When the reaction Hf(NMe2)4 → HfC8H24N4(H)* (in which the surface's O-H bond parts, with what it took from the surface in brackets; Hf(NMe2)4 = tetrakis(dimethylamido)hafnium) at a full inhibitor layer of imidazole (bound by imidazole + OH* → C3H3N2* + H2O; 3.3 per nm²) on amorphous HfO<sub>2</sub> with 6.7 OH per 100 Å² of surface (slab cell with a surface area of 1.19 nm²) is calculated with HSE06-D3(BJ)//r²SCAN+rVV10 (remark: not checked against measurements; one patch of a glass that a learned potential made), the ΔE<sub>rxn</sub> (separated reactants → adsorbed products) is -1.97 eV.